{"compound": "freestanding (111)-oriented cubic Fm-3m ZrO2 thin film with a thickness of 5 cation layers", "system": "biaxial strain +3%, clean termination, constrained to the original symmetry", "method": "r2SCAN+rVV10", "remark": "not checked against measurements; keeps its phase only while its symmetry is held", "average nearest-neighbour bond length in cation plane 1 counted inwards from the surface (mean of upper and lower faces) [Å]": 2.218, "average nearest-neighbour bond length in cation plane 2 counted inwards from the surface (mean of upper and lower faces) [Å]": 2.209, "average nearest-neighbour bond length in cation plane 3 counted inwards from the surface (mean of upper and lower faces) [Å]": 2.218}